First-principles data

h-BN, N vacancy neighboring Mg substituting for B (V_{N}–Mg_{B}), at the measured lattice, charge -1, spin 1/2, about Cs symmetry, nucleus: N with 3 B at 1.43 to 1.46 Å, 1.46 Å from the atom with the most spin, mean of 2 alike by HSE06 → a_iso(¹⁴N) -2.24 MHz, nitrogen-14 anisotropic hyperfine parameter (A∥ − a)/2 0.44 MHz, ¹⁴N nuclear quadrupole coupling constant -0.41 MHz, asymmetry of the EFG tensor 0.28, ∫(ρ↑ − ρ↓) dV over the atom's Voronoi cell 0.010 electrons, net s-electron spin within the atom's projector augmented-wave sphere -0.001 electrons